the decomposition of surface-bound N<sub>2</sub> to 2 surface-bound nitrogen atoms on the Mo(321) facet was studied in harmonic transition-state theory on rev-vdW-DF2 (remark: this method missed its lab check on barriers), where its log10 of the forward rate coefficient in s⁻¹ at 200 °C equals 11.0, its log10 of the forward rate coefficient in s⁻¹ at 300 °C equals 11.4, its log10 of the forward rate coefficient in s⁻¹ at 400 °C equals 11.7, its log10(k<sub>rev</sub>/s⁻¹) at 300 °C, per site at unit coverages equals -2.0 and its log10 of the reaction probability per gas-surface collision at 300 °C equals 0.0.

the decomposition of surface-bound Si<sub>2</sub>H<sub>6</sub> to surface-bound SiH<sub>3</sub>SiH<sub>2</sub> and H on Ru(0001) with 11.8 coadsorbed O atoms per nm² (slab cell with a surface area of 1.02 nm²) was studied in harmonic transition-state theory on rev-vdW-DF2 (remark: this method missed its lab check on clean surfaces' barriers; it may split as it lands), where its log10 of the forward rate coefficient in s⁻¹ at 200 °C equals 12.0, its log10 of the forward rate coefficient in s⁻¹ at 300 °C equals 12.1 and its log10 of the forward rate coefficient in s⁻¹ at 400 °C equals 12.1.